Crystal  System  Functional  Remark  Result
a free-standing (101) film of 8 cation layers cut from polar orthorhombic (Pca21) ZrO2  polar axis c, with 1 × (Cl⁻ added on the positive face and H⁺ added on the negative face) per 37 Å² cell  r2SCAN+rVV10  not checked against measurements  CN_eff (cation layer 7 from the polarization's positive face) 6.4; CN_eff (cation layer 8 from the polarization's positive face) 5.0
InGaZnO4 in the R3m structure with 11.1% Al occupancy of the In positions (dopant density 1.4×10²¹ cm⁻³)  crystal with Ga and Zn in separate layers, periodic array of neutral dopants, at the undoped r2SCAN lattice, no spin-orbit coupling  r2SCAN meta-GGA  not checked against measurements  free carriers per dopant in the host bands 0.00